DFT results

Task: estimate the PBEsol result for Ta<sub>4</sub>V<sub>3</sub> (space group P6/mmm, No. 191).
Answer: D(E) averaged from about 0.4 eV below to about 0.4 eV above E<sub>F</sub> 1.024 states/eV per atom, Hill shear modulus 62.75 GPa, VRH-averaged elastic modulus E 170.9 GPa, elastic tensor component C<sub>11</sub> 273.8 GPa, elastic tensor component C<sub>12</sub> 174.9 GPa and elastic tensor component C<sub>13</sub> 153.4 GPa

Task: estimate the revTPSS result for Mg<sub>3</sub>Ir<sub>2</sub>Ag (space group P4/mmm, No. 123).
Answer: D(E) averaged from about 0.4 eV below to about 0.4 eV above E<sub>F</sub> 0.392 states/eV per atom

Q: What does PBEsol+SOC give for NiCu5 (space group C2/m)?
A: The D(E) averaged from about 0.4 eV below to about 0.4 eV above E<sub>F</sub> is 0.455 states/eV per atom.

Q: What does r2SCAN+rVV10 give for MnFePt<sub>4</sub>Ni<sub>4</sub> (space group P2/m, No. 10) (remark: not the ground state)?
A: The D(E) averaged from about 0.4 eV below to about 0.4 eV above E<sub>F</sub> is 0.906 states/eV per atom, the spin polarization P close to the Fermi level is -46.60 %, the largest local magnetic moment (spin contribution) is 3.649 Bohr magnetons and the FePt<sub>2</sub>Ni<sub>2</sub>–MnPt<sub>2</sub>Ni<sub>2</sub> mixing energy (R-3m endmembers as reference) is -1.905 meV per atom.